First-principles data

When a L10 PtCd(101) slab is calculated with PET-MAD, on structures that it relaxed and DFT didn't (remark: on (101)), the Ea(H2(g) dissociative adsorption, MLIP//MLIP) is 0.00 eV.
When a Zr2CuSb3(001) slab (space group P-4m2) is calculated with PET-MAD, on structures that it relaxed and DFT didn't (remark: on (001), nearest to Zr), the Ea(H2(g) dissociative adsorption, MLIP//MLIP) is 0.91 eV, the activation energy for H2* dissociation (ML potential energies and geometries) is 1.15 eV and the H2 dissociation TS energy from a machine-learning potential on structures it optimized is 0.91 eV.